Computed values

compound, system, method, remark, result
"dried amorphous SiO2, with strained, exposed Si and 1.4 free OH per nm²", "C atom (bonded to 3 H and O) of intact adsorbed SiMe3(OMe), coverage 0.69 per nm²", HSE06 ΔSCF on r2SCAN+rVV10 geometries, "its lab check passed, but had no case like this; one small patch, and a learned potential made the glass; the surface is metastable, as it has a lower form", "C 1s BE (vs. E_vac of the adsorbate-free surface, one-point calibration to experiment) 293.26 eV"
clean Ru(0001) surface, "C atom (bonded to H and 2 C, and to Ru of the surface; one of 3 alike) of intact adsorbed benzene, surface concentration Γ = 0.99 nm⁻²", r2SCAN ΔSCF on r2SCAN+rVV10 geometries, "its lab check passed, but had no case like this", C 1s core-electron binding energy (CEBE) from EF on a scale anchored to one measured line 284.24 eV